{"compound": "Ru9Co", "space_group": "P-6m2", "method": "r2SCAN", "volume [Å³ per atom]": 13.3}
{"compound": "trigonal N₂NbY", "space_group": "No. 156", "system": "P3m1 atomic arrangement with 12% mixed pairs", "method": "MACE-MPA-0 (machine-learned potential)", "volume [Å³ per atom]": 12.5}
{"compound": "rhombohedral C₃Mo₂V₂", "space_group": "No. 160", "system": "at p = 16 GPa", "method": "PET-OMAD-S (machine-learned potential)", "volume [Å³ per atom]": 9.7}
{"compound": "monoclinic Cl₆InY", "space_group": "No. 15", "method": "rev-vdW-DF2", "volume [Å³ per atom]": 28.1}
{"compound": "rhombohedral CuRu₃Y₂", "space_group": "No. 166", "system": "under biaxial strain of +3.6% in the (0001) plane", "method": "PET-MAD-S 1.6 (machine-learned potential)", "volume [Å³ per atom]": 18.2}
{"compound": "rhombohedral CNNaO", "space_group": "No. 148", "method": "r2SCAN+D3(BJ)", "volume [Å³ per atom]": 17.1}
{"compound": "rhombohedral Cd₃S₂Te₂Zn", "space_group": "No. 160", "method": "WC", "volume [Å³ per atom]": 28.0}
{"compound": "tetragonal O", "space_group": "No. 136", "system": "at p = 2 GPa", "method": "HSE06+D3", "volume [Å³ per atom]": 15.1}